diamond cubic silicon, In at a substitutional site complexed with Co in an interstitial position (In(Si)–Co(i)), lowest formation energy configuration for each q; r2SCAN meta-GGA; P_min (q = 0), lowest principal value of the elastic dipole tensor P_ij (P > 0 for expansion) 6.4 eV; intermediate principal elastic dipole component, charge 0 (sign convention: positive = expansive) 6.4 eV; largest eigenvalue of the defect force-dipole tensor at charge 0 (positive when the defect expands the lattice) 10.6 eV
corundum (alumina), interstitial O (O(i)), lowest formation energy configuration for each q; DD-r2SCAN (remark: not checked against measurements); lowest principal value of the elastic dipole tensor for q = -2, E_F = E_VBM (positive = expansive) 2.2 eV; middle principal elastic dipole moment at charge -2, Fermi level at VBM (sign convention: positive expands the crystal) 27.8 eV; maximum eigenvalue of the elastic dipole tensor P_ij for q = -2 and E_F = E_VBM (positive = expansive) 29.9 eV